A surface Mo atom (bonded to 10 Mo, and to O of the adsorbate; 0.1 Å above the adsorbate-free surface's top heavy atom; one of 3 alike) beside intact adsorbed Si(nPr)(OMe)3 on adsorbate-free Mo(110) (coverage 0.65 per nm²) was studied in r²SCAN ΔSCF on r²SCAN+rVV10 geometries (remark: its lab check passed, but had no case like this; at best metastable, as a reacted form is lower), where its core-level Mo 3d5/2 binding energy (from the Fermi level, calibrated to one measured line) equals 227.80 eV, its core-level Mo 3d5/2 binding-energy shift (relative to the substrate's own line) equals -0.10 eV, its initial-state part of the Mo 3d5/2 shift (relative to the substrate's own line) equals 0.06 eV and its final-state (screening) part of the Mo 3d5/2 shift (relative to the substrate's own line) equals -0.16 eV.